First-principles data

Task: estimate the transition-state theory on optB88-vdW//r²SCAN+rVV10 result for the reaction O-H* + MoF6 → O-MoF5* + HF at a full inhibitor layer of ethanol (bound by EtOH + OH* → C2H5O* + H2O; 3.4 per nm²) on a-SiO2 slab with 4.1 surface OH per nm² (at a gas pressure of 10 Pa, in a 1.45 nm² simulation cell) (remark: not checked against measurements; one patch of a glass that a learned potential made; the slab has a lower form; with estimated vibrations).
Answer: lg(r_net / s⁻¹) per site, competing pathways excluded, T = 250 °C -11.3, lg(r_net / s⁻¹) per site, competing pathways excluded, T = 400 °C -8.8 and lg(r_net / s⁻¹) per site, competing pathways excluded, T = 550 °C -7.2